Computed values

With r2SCAN meta-GGA, we obtain for Sr2Pt5Cu5 (space group Pmmm) a number of 5d electrons per platinum atom in filled states of 9.2, a normalized first moment of the occupied Pt 5d projected density of states about E_F of -3.03 eV, a number of 3d electrons per copper atom in filled states of 9.8 and a normalized first moment of the occupied Cu 3d projected density of states about E_F of -2.61 eV.
With r2SCAN+U, we obtain for LiCu2BP2O8(OH)2 (space group C2/c) a mean Cu spin moment together with the spin it induces in its surroundings of 1 Bohr magnetons.
Calculations on WFe5Ir6 (space group Immm) with r2SCAN meta-GGA yield a density of electronic states at ε_F of 0.61 per eV per atom.
With HSE06 hybrid DFT, we obtain for PtAuF6 (space group P-1) a maximum absolute site-projected moment within Au spheres of 0.62 Bohr magnetons.
With r2SCAN shifted to the HSE06 gap, we obtain for K3(AsF6)Cl2 (space group C2/m) a refractive index n along [010] at λ = 589 nm of 1.45, a real part of the refractive index for E ∥ a at 589 nm of 1.45 and an index of refraction for c-polarized light (589 nm) of 1.46.
Calculations on CrFe4Ir (space group F-43m) with r2SCAN meta-GGA yield a saturation magnetisation μ_0M_s of 1.16 T and a Fermi-level spin polarization of -45 %.
With r2SCAN meta-GGA, we obtain for BaSrCa2Pt (space group P4/mmm) a Ba 5d contribution to N(E_F) in states per eV per Ba atom of 1.04, a Sr 4d contribution to N(E_F) in states per eV per Sr atom of 0.56, a Ca 3d contribution to N(E_F) in states per eV per Ca atom of 0.36 and a Pt 5d contribution to N(E_F) in states per eV per Pt atom of 0.070.
Calculations on Mg2FeIr5Si2 (space group P4/mbm) with r2SCAN meta-GGA yield a mean Bader charge on magnesium atoms of 1.67 e, a mean Bader charge on iron atoms of 0.79 e, a mean Bader charge on iridium atoms of -1.42 e and a mean Bader charge on silicon atoms of 1.48 e.
With r2SCAN meta-GGA, we obtain for ErMn2 (space group Cmcm) an avg. Bader vol. (Er) of 17.8 Å³ and an avg. Bader vol. (Mn) of 20.3 Å³.
Calculations on Mg2Pd3Sn2 (space group R3m) with r2SCAN meta-GGA yield a volume-specific absorption cross-section σ_abs/V of a small sphere in H₂O (400–700 nm) of 32 μm²/μm³ and a volume-specific absorption cross-section σ_abs/V of a small sphere in H₂O (700–1350 nm) of 4.0 μm²/μm³.
Calculations on Y5Pt2Au2 (space group Cmce) with r2SCAN meta-GGA yield a number of 4d electrons per yttrium atom in filled states of 2.0, a normalized first moment of the occupied Y 4d projected density of states about E_F of -2.43 eV, a number of 5d electrons per platinum atom in filled states of 9.0, a normalized first moment of the occupied Pt 5d projected density of states about E_F of -3.72 eV, a number of 5d electrons per gold atom in filled states of 9.6 and a normalized first moment of the occupied Au 5d projected density of states about E_F of -5.13 eV.
With r2SCAN meta-GGA, we obtain for CuIn4SnS8 (space group R3m) a CIELAB lightness L* of 56, a redness (a*) of 0.00, a CIELAB yellow-blue coordinate b* of -5 and a CIELAB chroma of 5.
With r2SCAN shifted to the HSE06 gap, we obtain for Sc4Zr3O12 (space group P1) a refractive index in the long-wavelength limit of 2.06, an ε_inf of 4.23, a n at 589 nm of 2.09, a Δn(λ → ∞) of 0.032, a birefringence at a wavelength of 589 nm of 0.034 and a reciprocal dispersive power of 40.
Calculations on Y3TeO7 (space group Cmcm) with r2SCAN meta-GGA yield a real permittivity ε′ at 633 nm of 4.5 and an Im(ε) at 633 nm of 0.03.
Calculations on Tl3MnNp2Te6 (space group C2/m) with r2SCAN+rVV10 yield a volume of 33.5 Å^3/atom.
With r2SCAN+rVV10, we obtain for C5H10N2O6 (space group P2_1) a hydrostatic pressure coefficient of the energy gap of 3.8 meV/GPa, a calculated hydrostatic deformation potential of the gap (dE_g/dlnV) of -0.06 eV, a calculated V(∂E_g^dir/∂V) of -0.09 eV and a bulk modulus of 15.9 GPa.
Calculations on CsCl-type RuSi with r2SCAN meta-GGA yield a NN Ru–Si separation of 2.52 angstrom.
Calculations on LaBi2Sb (space group P4/mmm) with r2SCAN+rVV10 yield a normalized first moment of the occupied Bi 6p projected density of states about E_F of -2.79 eV, a number of 5s electrons per antimony atom in filled states of 1.7, a normalized first moment of the occupied Sb 5s projected density of states about E_F of -9.15 eV, a number of 5p electrons per antimony atom in filled states of 3.3 and a normalized first moment of the occupied Sb 5p projected density of states about E_F of -2.69 eV.
With r2SCAN meta-GGA, we obtain for ScGa2AlO6 (space group C2/c) a bulk elastic modulus of 184 GPa.
With r2SCAN meta-GGA, we obtain for ScHf2ZrN4 (space group P2/m) an E_f of -2.02 eV atom⁻¹.
With r2SCAN meta-GGA, we obtain for FeCoSb4 (space group P2/m) a number of 3d electrons per iron atom in filled states of 7.1, a normalized first moment of the occupied Fe 3d projected density of states about E_F of -1.64 eV, a number of 3d electrons per cobalt atom in filled states of 8.0, a normalized first moment of the occupied Co 3d projected density of states about E_F of -2.05 eV, a number of 5s electrons per antimony atom in filled states of 1.7 and a normalized first moment of the occupied Sb 5s projected density of states about E_F of -9.38 eV.
With r2SCAN+U, we obtain for Ce2Ta2O7Cl2 (space group C2/m) a NN Ta–O separation of 1.91 angstrom, a NN Ce–O separation of 2.42 angstrom and a NN Ce–Cl separation of 2.89 angstrom.
Calculations on Tl4NpSe4 (space group C2/m) with r2SCAN+rVV10 yield an E_f of -0.88 eV atom⁻¹.
With r2SCAN+rVV10, we obtain for RbNaInBr3 (space group P2_1/m) a volume of 37.9 Å^3/atom.